a monolayer of HfOBr2 isostructural with NbOI2 (zero polar displacement, variable-cell relaxed) was studied in DFT-r2SCAN (remark: not checked against measurements; it has no polar well), where its total energy minus that of the polar form equals 0.0 meV per 8-atom cell.
an NbOI2-type monolayer of NbOFCl (Cl and F on alternate bridges, with the metals paired across Cl) (in a form with the metals paired across the other halogen, from a polar start, on its own relaxed lattice) was studied in DFT-r2SCAN (remark: not checked against measurements), where its total energy minus that of the polar form equals 610.39 meV per 8-atom cell.
Within r2SCAN+rVV10, an ordered monolayer of NbOI2-type TaOFCl with alternating Cl and F bridges whose metals pair up across Cl (paraelectric reference structure, lattice constants of the ferroelectric phase) (remark: not checked against measurements; it has no polar well) is found to have a total energy minus that of the polar form of 0.0 meV per 8-atom cell.
Within r2SCAN+rVV10, an ordered monolayer of NbOI2-type TaOClI with alternating Cl and I bridges whose metals pair up across Cl (in a form with the metals paired across the other halogen, from a polar start, on its own relaxed lattice) (remark: not checked against measurements; it has no polar well) is found to have a total energy minus that of the polar form of 1.25 meV per 8-atom cell.
a monolayer of NbOBr2 isostructural with NbOI2 (at +2% strain along the metal-oxygen chain axis with the other axis held, in a form with no polar shift, on the polar form's lattice) was studied in r2SCAN+rVV10 (remark: not checked against measurements), where its total energy minus that of the polar form equals 147.03 meV per 8-atom cell.